Simulation summary

Al6Re in Cmcm, #63, Al-rich by 0.2 at.% by PBEsol + transition-state theory with r2SCAN vibrations (remark: the same calculation in r2SCAN missed its lab check on diffusion in compounds; a lower path may exist) -> Arrhenius activation energy at 300 °C of the net-transport (not tracer) diffusivity of Al (along a) 1.76 eV, log10 of the net-transport (not tracer) diffusivity of Al in cm²/s at 100 °C (along a) -26.4, log10 of the net-transport (not tracer) diffusivity of Al in cm²/s at 300 °C (along a) -18.1, log10 of the net-transport (not tracer) diffusivity of Al in cm²/s at 400 °C (along a) -15.8